Calculated properties

[r²SCAN] C on the Si site at the coincidence interface between tetragonal WSi2(110) and Ta-terminated TaN(0001) in the WC structure, one solute atom per 0.71 nm², matched at 4:9 surface cells, rotated by 0.2°, TaN strained by 3.1% and 2.3% (remark: not checked against measurements; an idealized interface, with no sites tried inside the TaN; the host has moments that may be an artifact; the conductor would break within itself first): impurity segregation energy to the cleaved TaN face from substitutional solution in bulk WSi2 (negative favours segregation) = -3.44 eV